Calculated properties

r2SCAN meta-GGA run on rhombohedral Sr₂Pd₆BAs (R3̄m) finished: Pd–B nearest-neighbor distance = 2.10 angstrom, Pd–As nearest-neighbor distance = 2.55 angstrom, Sr–Pd nearest-neighbor distance = 3.10 angstrom
r2SCAN+rVV10 run on monoclinic CeYBr₅ (P2₁/m) finished: Y–Br nearest-neighbor distance = 2.87 angstrom, Ce–Br nearest-neighbor distance = 3.01 angstrom
r2SCAN meta-GGA run on MgFeRh2 (P4/mmm) finished: Fe–Rh nearest-neighbor distance = 2.58 angstrom, Mg–Rh nearest-neighbor distance = 2.69 angstrom
r2SCAN+rVV10 run on orthorhombic Fr₂S₃ (Cmc2₁) finished: S–S nearest-neighbor distance = 2.09 angstrom, Fr–S nearest-neighbor distance = 3.48 angstrom
r2SCAN meta-GGA run on tetragonal MnPdPt₂ (P4/mmm) finished: Mn–Pt nearest-neighbor distance = 2.69 angstrom, Pd–Pd nearest-neighbor distance = 2.77 angstrom
r2SCAN+rVV10 run on triclinic C₂₀H₄₀CoN₄O₁₂ (P1̄) finished: H–O nearest-neighbor distance = 0.97 angstrom, H–C nearest-neighbor distance = 1.08 angstrom, C–O nearest-neighbor distance = 1.24 angstrom, N–C nearest-neighbor distance = 1.33 angstrom, C–C nearest-neighbor distance = 1.38 angstrom, Co–O nearest-neighbor distance = 2.04 angstrom
r2SCAN meta-GGA run on orthorhombic Y₂MnB₆ (Pbam) finished: B–B nearest-neighbor distance = 1.72 angstrom, Mn–B nearest-neighbor distance = 2.31 angstrom, Y–B nearest-neighbor distance = 2.57 angstrom
r2SCAN+U run on monoclinic ZnVMoO₄ (C2/c) finished: Zn–O nearest-neighbor distance = 1.97 angstrom, V–O nearest-neighbor distance = 2.01 angstrom, Mo–O nearest-neighbor distance = 2.12 angstrom
r2SCAN meta-GGA run on tetragonal La₂Pd₄AuZn₃ (P4̄m2) finished: Pd–Zn nearest-neighbor distance = 2.48 angstrom, Pd–Au nearest-neighbor distance = 2.71 angstrom, La–Pd nearest-neighbor distance = 3.15 angstrom
r2SCAN+U run on tetragonal K₂CdFeO₄ (I4̄) finished: Fe–O nearest-neighbor distance = 1.80 angstrom, Cd–O nearest-neighbor distance = 2.18 angstrom, K–O nearest-neighbor distance = 2.67 angstrom
r2SCAN meta-GGA run on tetragonal Gd₂FeCoSi₂ (P4̄m2) finished: Co–Si nearest-neighbor distance = 2.34 angstrom, Fe–Si nearest-neighbor distance = 2.34 angstrom, Gd–Fe nearest-neighbor distance = 2.94 angstrom
r2SCAN+rVV10 run on monoclinic CsK₂Sr₂Cl₇ (C2/m) finished: Sr–Cl nearest-neighbor distance = 2.79 angstrom, K–Cl nearest-neighbor distance = 2.98 angstrom, Cs–Cl nearest-neighbor distance = 3.84 angstrom